{"formula": "Mg3ZrFe8", "sg": "R3m, no. 160", "xc": "r2SCAN", "Vzz at the Zr nucleus [×10²¹ V/m²]": -0.40, "zirconium electric field gradient (EFG) asymmetry parameter": 0.00, "magnitude of e²qQ/h at the Zr site [MHz]": 1.70, "highest ν_NQR(Zr) [MHz]": 0.510}
{"formula": "Y4C2F", "sg": "Imma, no. 74", "xc": "r2SCAN", "real part of the relative permittivity at 633 nm": 3.9, "imaginary permittivity ε″ at 633 nm": 7.7}
{"formula": "Na2PbRh2O6", "sg": "C2/m, no. 12", "xc": "r2SCAN", "V/N [Å³/atom]": 13}
{"formula": "Ni5InTe", "sg": "P4/mmm, no. 123", "xc": "r2SCAN", "minimum nickel–tellurium bond distance d_min [Å]": 2.52, "minimum nickel–indium bond distance d_min [Å]": 2.61, "shortest Ni–Ni distance [Å]": 2.61}
{"formula": "LaRhPdSn2", "sg": "P21/m", "xc": "r2SCAN", "minimum rhodium–tin bond distance d_min [Å]": 2.57, "minimum palladium–tin bond distance d_min [Å]": 2.67, "minimum lanthanum–palladium bond distance d_min [Å]": 3.21}
{"formula": "BaAg4In6", "sg": "P-6m2, no. 187", "xc": "r2SCAN", "B0 [GPa]": 57}
{"formula": "Al2O3", "sg": "P21/c, no. 14", "xc": "r2SCAN with spin–orbit coupling", "spin splitting ΔEVB [meV]": 0.00, "linear-in-k valence-band spin-splitting parameter [eV Å]": 0.00, "SOC-induced conduction-band spin splitting [meV]": 0.00, "linear spin-splitting coefficient of the conduction band [eV Å]": 0.00}
{"formula": "Y5TiAs6", "sg": "C2/m, no. 12", "xc": "r2SCAN", "imaginary part of the interband dielectric function at 3 eV": 11, "imaginary part of the interband dielectric function at 5 eV": 8.9}